Simulation summary

Formula, Symmetry, System, Functional, Result
Au4 Mg1 Sn2 Sr1, R-3m, 119Sn Mössbauer parameters, r²SCAN, Sn isomer shift relative to CaSnO3 or SnO2 2.13 mm/s; electric quadrupole splitting at the tin nucleus -0.25 mm/s; electric field gradient Vzz at Sn 2.98 ×10²¹ V/m²; EFG asymmetry parameter η at the Sn site 0.00
La12 Rh6 Sn1, Im-3, 119Sn Mössbauer parameters, r²SCAN, Sn isomer shift relative to CaSnO3 or SnO2 1.89 mm/s; electric quadrupole splitting at the tin nucleus 0.00 mm/s
Pd4 Sn1 Zr1, Cmmm, 119Sn Mössbauer parameters, r²SCAN, Sn isomer shift relative to CaSnO3 or SnO2 1.33 mm/s; electric quadrupole splitting at the tin nucleus -0.34 mm/s; electric field gradient Vzz at Sn 4.00 ×10²¹ V/m²; EFG asymmetry parameter η at the Sn site 0.35
Br6 K1 Sn1 Y1, P-31c, 119Sn Mössbauer parameters, r²SCAN+rVV10, Sn isomer shift relative to CaSnO3 or SnO2 4.24 mm/s; electric quadrupole splitting at the tin nucleus -0.07 mm/s; electric field gradient Vzz at Sn 0.88 ×10²¹ V/m²; EFG asymmetry parameter η at the Sn site 0.00
Ir1 Pt1 Sc1 Sn1, F-43m, 119Sn Mössbauer parameters, r²SCAN, Sn isomer shift relative to CaSnO3 or SnO2 1.23 mm/s; electric quadrupole splitting at the tin nucleus 0.00 mm/s
C2 In1 Sn1 V4, P-6m2, 119Sn Mössbauer parameters, r²SCAN, Sn isomer shift relative to CaSnO3 or SnO2 1.93 mm/s; electric quadrupole splitting at the tin nucleus 2.19 mm/s; electric field gradient Vzz at Sn -26.4 ×10²¹ V/m²; EFG asymmetry parameter η at the Sn site 0.02
Sn1 Sr5 Zn2, I4/mcm, 119Sn Mössbauer parameters, r²SCAN, Sn isomer shift relative to CaSnO3 or SnO2 1.88 mm/s
La3 Pd4 Sn4, Immm, 119Sn Mössbauer parameters, r²SCAN, Sn isomer shift relative to CaSnO3 or SnO2 1.87 mm/s; electric quadrupole splitting at the tin nucleus -0.66 mm/s; electric field gradient Vzz at Sn 7.79 ×10²¹ V/m²; EFG asymmetry parameter η at the Sn site 0.37
Ni5 Pr1 Sn1, P63/mmc, 119Sn Mössbauer parameters, r²SCAN, Sn isomer shift relative to CaSnO3 or SnO2 1.59 mm/s; electric quadrupole splitting at the tin nucleus 0.90 mm/s; electric field gradient Vzz at Sn -10.8 ×10²¹ V/m²; EFG asymmetry parameter η at the Sn site 0.00
Nb1 Sn4 Ti1, I4/mcm, 119Sn Mössbauer parameters, r²SCAN, Sn isomer shift relative to CaSnO3 or SnO2 2.08 mm/s; electric quadrupole splitting at the tin nucleus 1.97 mm/s; electric field gradient Vzz at Sn -23.1 ×10²¹ V/m²; EFG asymmetry parameter η at the Sn site 0.40
N2 Sn1 Y3, P63/mmc, 119Sn Mössbauer parameters, r²SCAN, Sn isomer shift relative to CaSnO3 or SnO2 2.19 mm/s; electric quadrupole splitting at the tin nucleus 2.92 mm/s; electric field gradient Vzz at Sn -35.2 ×10²¹ V/m²; EFG asymmetry parameter η at the Sn site 0.00
Mn5 O8 Sn1, C2, 119Sn Mössbauer parameters, r²SCAN, Sn isomer shift relative to CaSnO3 or SnO2 0.77 mm/s; electric quadrupole splitting at the tin nucleus 0.10 mm/s; electric field gradient Vzz at Sn -1.20 ×10²¹ V/m²; EFG asymmetry parameter η at the Sn site 0.56